Mo₃As (Pm3̄n) | r2SCAN | formation energy 0.0 eV per atom
In₂B₂AsP₃ (Pm) | PBEsol | formation energy 0.0 eV per atom
Ru2AlSi2 (P-3m1) | RPA@PBEsol (remark: doubtful: it includes the strain energy of another functional's geometry) | formation energy -0.3 eV per atom
CsK₂As (Fm3̄m) | LDA | formation energy -0.4 eV per atom
NaTlCaS₂ (C2/m) | r²SCAN+SOC | formation energy -1.4 eV per atom
HgCd5S4Te2 (R3) | HSE06 | formation energy -0.6 eV per atom
Rb₄AuBr₃ (Cmmm) | rSCAN (remark: doubtful: it includes the strain energy of another functional's geometry) | formation energy -1.6 eV per atom
Ag2HgSnS3Te (Cm) | vdW-DF3-opt2 (remark: doubtful: it includes the strain energy of another functional's geometry) | formation energy -0.2 eV per atom